Computed values

| formula | space group | functional | remark | formation energy [eV/atom] |
|---|---|---|---|---|
| BaIr | P6₃/mmc | TM | - | -0.04 |
| Ta₂AlW₆Ti₃ | Imm2 | r2SCAN+SOC | - | -0.03 |
| D022 TaPt₃ | I4/mmm | MACE-MPA-0 (machine-learned potential) | - | -0.71 |
| Cu₂YGaS₄ | I-4 | MACE-MPA-0 (machine-learned potential) | - | -0.87 |
| HfZrSn | P4/nmm | DFT (PBEsol) | - | -0.46 |
| AgZrZnSn | Pmmm | HSE06 hybrid DFT | doubtful: it includes the strain energy of another functional's geometry | -0.32 |
| CaY₂InO | P4/mmm | r2SCAN meta-GGA | - | -1.60 |
| Cu₂MgGeTe₄ | I-42m | HSE06 hybrid DFT | - | -0.40 |
| Al2AuCu9 | P-3m1 | r2SCAN meta-GGA | - | -0.12 |
| LaCuGaAl₂ | Imm2 | MS2 | doubtful: it includes the strain energy of another functional's geometry | -0.52 |
| NaGaH₄ (sodium gallium hydride) | F-43m | DFT (PBEsol) | - | -0.07 |
| LaNi₃Rh₂ | Cmmm | DFT-LDA | doubtful: it includes the strain energy of another functional's geometry | -0.31 |